{"formula": "Mo(110) slab with a p(2×1) array of O adatoms in threefold-coordinated hollows (½ monolayer)", "case": "C atom (bonded to 3 H and C) of intact adsorbed RuCpEt(CO)2, θ = 0.89 nm⁻²", "xc": "r²SCAN+rVV10", "shortest bond length C-H [Å]": 1.09, "longest bond length C-H [Å]": 1.10, "bond length C-C [Å]": 1.51, "height above the adsorbate-free surface's top heavy atom [Å]": 3.1}
{"formula": "clean Ru(0001)", "case": "C atom (in C4H11OSi; bonded to 3 H and Si) of reacted SiMe3(OEt) (split into C4H11OSi (on Ru) and CH3 (on Ru)), θ = 0.99 nm⁻²", "xc": "r²SCAN+rVV10", "remark": "other products may be lower", "shortest bond length C-H [Å]": 1.09, "longest bond length C-H [Å]": 1.10, "bond length C-Si [Å]": 1.88, "height above the adsorbate-free surface's top heavy atom [Å]": 3.2}
{"formula": "SiO2(101) (α-cristobalite, single SiOH: 4.9 nm⁻²)", "case": "C atom (in C6H19HfN4; bonded to 2 H, N and C; one of 2 alike) of the adsorbed product of the step O-Hf(NEtMe)3* + N2H4 → O-Hf(NEtMe)2(NHNH2)* + HNEtMe (earlier: Hf(NEtMe)4 binds at O-H and loses NEtMe as HNEtMe), θ = 0.61 nm⁻²", "xc": "r²SCAN+rVV10", "remark": "the product may have lower forms", "shortest bond length C-H [Å]": 1.09, "longest bond length C-H [Å]": 1.10, "bond length C-N [Å]": 1.46, "bond length C-C [Å]": 1.53, "height above the adsorbate-free surface's top heavy atom [Å]": 2.1}
{"formula": "clean monoclinic HfO2(-111) surface", "case": "C atom (in C2H6N; bonded to 3 H and N; C-N 1.46 Å) of reacted SiMe2(NMe2)2 (split into C4H12NSi (on Hf and O) and C2H6N (on Hf)), θ = 0.76 nm⁻²", "xc": "r²SCAN+rVV10", "remark": "other products may be lower", "shortest bond length C-H [Å]": 1.09, "longest bond length C-H [Å]": 1.10, "height above the adsorbate-free surface's top heavy atom [Å]": 1.9}
{"formula": "(10-10) surface of AlN with one NH2 group bound to each outermost aluminum atom and one hydrogen atom to each outermost nitrogen atom", "case": "C atom (in C4H10AlO; bonded to 3 H and Al) of the adsorbed product of the step N-H* + AlMe2(OiPr) → N-AlMe(OiPr)* + CH4, θ = 1.08 nm⁻²", "xc": "r²SCAN+rVV10", "remark": "the product may have lower forms", "shortest bond length C-H [Å]": 1.09, "longest bond length C-H [Å]": 1.10, "bond length C-Al [Å]": 1.98, "height above the adsorbate-free surface's top heavy atom [Å]": 1.4}
{"formula": "clean α-Al2O3(0001) surface", "case": "C atom (bonded to 3 H and C; C-C 1.52 Å; one of 3 alike) of intact adsorbed W(NtBu)2(NMe2)2, θ = 0.73 nm⁻²", "xc": "r²SCAN+rVV10", "shortest bond length C-H [Å]": 1.08, "longest bond length C-H [Å]": 1.09, "height above the adsorbate-free surface's top heavy atom [Å]": 4.4}
{"formula": "RuAl(110) (clean surface)", "case": "C atom (bonded to 3 H and O; C-O 1.42 Å; one of 3 alike) of intact adsorbed Ti(OMe)4, θ = 1.00 nm⁻²", "xc": "r²SCAN+rVV10", "shortest bond length C-H [Å]": 1.09, "longest bond length C-H [Å]": 1.10, "height above the adsorbate-free surface's top heavy atom [Å]": 3.0}
{"formula": "bare a-InGaZnO4", "case": "C atom (bonded to 2 H, C and Al, and to Zn of the surface) of intact adsorbed AlEt3, θ = 0.86 nm⁻²", "xc": "r²SCAN+rVV10", "remark": "one small patch, and a learned potential made the glass; at best metastable, as a reacted form is lower", "shortest bond length C-H [Å]": 1.09, "longest bond length C-H [Å]": 1.10, "bond length C-C [Å]": 1.54, "bond length C-Al [Å]": 2.28, "bond length C-Zn (to the surface) [Å]": 2.09, "height above the adsorbate-free surface's top heavy atom [Å]": 0.9}